Computed values

Within ωB97M-V/SMD//B3LYP-D4 with no outer waters, the aqueous species WO2(HPO4)(H2PO4)(OH)(H2O)²⁻ (distorted octahedral, singlet, ligand bound by 2 phosphoryl O, protonated at phosphoryl O ×3; ligand, in any protonation state: phosphate) is found to have an intrinsic atomic orbital charge on W of 2.06 e, an intrinsic atomic orbital charge on the H2PO4 ligand of -0.81 e, an intrinsic atomic orbital charge on the HPO4 ligand of -1.42 e, a mean intrinsic atomic orbital charge per oxo ligand of -0.73 e, an intrinsic atomic orbital charge on the hydroxide ligand of -0.43 e and an intrinsic atomic orbital charge on the water ligand of 0.06 e.
the aqueous [WO(OH)3(H2O)2] complex (distorted octahedron, spin multiplicity 2) was studied in ωB97M-V/SMD//B3LYP-D4 with no outer waters, where its intrinsic atomic orbital charge on W equals 1.91 e, its intrinsic atomic orbital charge on the oxo ligand equals -0.72 e, its mean intrinsic atomic orbital charge per hydroxide ligand equals -0.50 e, its mean intrinsic atomic orbital charge per water ligand equals 0.16 e, its intrinsic atomic orbital charge on the most positive H equals 0.447 e and its spin population on W equals 0.96.
the aqueous [WOF(OH)2(H2O)2] complex (distorted octahedron, spin multiplicity 2) was studied in ωB97M-V/SMD//B3LYP-D4 with no outer waters, where its intrinsic atomic orbital charge on W equals 1.94 e, its intrinsic atomic orbital charge on the F ligand equals -0.63 e, its mean intrinsic atomic orbital charge per water ligand equals 0.17 e, its mean intrinsic atomic orbital charge per hydroxide ligand equals -0.47 e, its intrinsic atomic orbital charge on the oxo ligand equals -0.70 e and its intrinsic atomic orbital charge on the most positive H equals 0.447 e.
aqueous [WO3F(OH)]²⁻ (distorted trigonal bipyramidal, singlet) was studied in ωB97M-V/SMD//B3LYP-D4 with no outer waters, where its intrinsic atomic orbital charge on W equals 2.05 e, its intrinsic atomic orbital charge on the F ligand equals -0.73 e, its mean intrinsic atomic orbital charge per oxo ligand equals -0.92 e, its intrinsic atomic orbital charge on the hydroxide ligand equals -0.55 e and its intrinsic atomic orbital charge on the most positive H equals 0.384 e.